{"formula": "PbGeTe2", "sg": "R3m", "xc": "r2SCAN+rVV10", "K0 [GPa]": 35}
{"formula": "ScSiSe", "sg": "P4/nmm", "case": "spin-orbit: if heavy", "xc": "r²SCAN", "phonon-limited resistivity along the most conductive direction at room temperature [μΩ cm]": 16.51, "maximum-to-minimum directional resistivity ratio": 10.36, "r2SCAN Ziman electron-phonon resistivity at 77 K, SOC-corrected where applicable [μΩ cm]": 2.48, "d ln ρe-ph/dT at room temperature (r2SCAN, SOC-corrected where applicable) [% per K]": 0.387, "τ_Drude (300 K, r2SCAN, SOC-corrected where applicable) [fs]": 8.1, "plasma frequency (r2SCAN, with any SOC correction) [eV]": 5.06}
{"formula": "Sc6O5N", "sg": "P-3m1", "xc": "r2SCAN with the coupling to phonons", "electronic heat capacity coefficient γel (r2SCAN functional) [mJ/(mol K²)]": 19.54}
{"formula": "Cs6NiAs2", "sg": "Cmcm", "xc": "r²SCAN", "majority-minus-minority spin polarisation of the current [%]": 0.00, "minimum plasma energy ħω_p over all directions [eV]": 0.43, "free-carrier plasma frequency along the direction where it is highest [eV]": 2.31, "ρ × λ [10⁻¹⁶ Ω m²]": 65.3, "ρ0λ along the optimal transport axis [10⁻¹⁶ Ω m²]": 37.0, "resistivity scaling figure of merit ρ0 × λ (worst axis) [10⁻¹⁶ Ω m²]": 962.6}
{"formula": "CuBe2BS4", "sg": "Pmn21", "xc": "r2SCAN+rVV10", "cell volume per atom [A^3/atom]": 14.2}
{"formula": "Li2Pd3", "sg": "R-3m", "xc": "r²SCAN", "enthalpy of formation [eV/atom]": -0.33}
{"formula": "BaZnClF3", "sg": "Cmc21", "xc": "HSE06, on the structure from r2SCAN", "electronic contribution to the relative permittivity at the HSE06 level": 2.62}
{"formula": "YB6 (1 0 0)", "sg": "Pm-3m", "measured": "YB6 (Pm-3m): work function = 2.22 eV (Richardson work function, thermionic emission)", "xc": "r²SCAN", "WF [eV]": 4.51}